Simulation summary

GdCoSi3 (I4mm), (101) surface, ending in half a plane of Gd over Si by r2SCAN → work function Φ 3.01 eV
MgMnRh4Ga2(0 0 1) surface (P4/mmm), top layer MgGa, then 2 Rh by r2SCAN → work function Φ 2.43 eV
LaPtIn(11-21) surface (P-62m), top layer PtIn, then La by r2SCAN → work function Φ 3.73 eV
Fe3AlGe (R-3m), (10-11) surface, ending in FeAl over Ge by r2SCAN → work function Φ 4.51 eV